Computed values

Sc4TeSe5 (C2) by HSE06 -> mean interatomic distance between tellurium and its 4 nearest neighbouring atoms 2.867 angstrom, mean interatomic distance between selenium and its 4 nearest neighbouring atoms 2.720 angstrom
ZrO (C2/m) by r²SCAN -> mean interatomic distance between zirconium and its 4 nearest neighbouring atoms 2.247 angstrom
Co3NiSi2 (Pmn21), neutral Si vacancy (next to 8 Co and 2 Ni), supercell size: 24 atoms, reference: pure elements by SOGGA (remark: doubtful: it includes the strain energy of another functional's geometry) -> formation energy E_f 4.12 eV
CaAu3Sn3 (P21/m), (010) surface, 7.0 Å film by PBEsol -> surface energy 0.64 J/m²
ThZrTiO6 (Cm), (010) slab, 3.9-Å-thick slab by r2SCAN+rVV10 -> ionization energy 7.00 eV
titanium(IV) selenide (TiSe2), (001)-oriented film, thickness of about 8 Å, with substitution of the outermost Se by S by PBEsol -> average nearest-neighbor distance ⟨d_NN⟩ 2.354 angstrom, thickness t measured between outermost atomic centres 5.063 angstrom, nearest-neighbor distance between a substituted site and the rest of the film 2.307 angstrom
MnAsSe (P21/c), (001) slab, 8.0-Å-thick slab by LDA -> net magnetic moment μ 0.36 μB/atom
Zr3W3N4 (C2), (100) slab, 11.8-Å-thick slab by r²SCAN -> density of states within about 0.2 eV of the Fermi energy 0.439 states/eV per atom
ferroelectric RDP (rubidium dihydrogen orthophosphate), O-site N (next to 1 H and 1 P), 1/16 substitution by r2SCAN+D3(BJ)-ATM (remark: doubtful: the cell isn't fully relaxed) -> total magnetic moment per cell 1 Bohr magnetons, largest on-site spin moment 0.294 Bohr magnetons
Ca4SmB3O10 (Cm), Ca-site Sr (site 1 of 2), 1/8 substitution by PBEsol -> total magnetic moment per cell 10 Bohr magnetons, largest on-site spin moment 4.906 Bohr magnetons
Ti4C2O (C2/m), (001) slab, 13.9-Å-thick slab by optB88-vdW -> density of states within about 0.2 eV of the Fermi energy 0.602 states/eV per atom
CaZn2GaAl (I-4m2), (100) slab, 4.1-Å-thick slab by PBEsol -> surface energy 1.09 J/m²
Ta2NbW4 (Cm), neutral W vacancy (site 3 of 4), supercell size: 28 atoms, reference: pure elements by rev-vdW-DF2 (remark: doubtful: it includes the strain energy of another functional's geometry) -> formation energy E_f 4.08 eV
AlB2-type tantalum diboride by AM05 -> density of states within about 0.4 eV of the Fermi energy 0.323 states/eV per atom
Ca2Pd3Sb (P63/mmc), In substituting for Sb, 1 in 6 by r²SCAN -> unit-cell edge length a 5.645 angstrom, unit cell dimension c 8.748 angstrom, ⟨d⟩ from the doped site to its 6 NNs 2.731 angstrom, volume change per atom 0.179 %
K2TlAsCl6 (R3), neutral Tl-on-K antisite (site 1 of 2), 30-atom cell, from the pure elements by HSE06 (remark: doubtful: it includes the strain energy of another functional's geometry) -> formation energy E_f 2.06 eV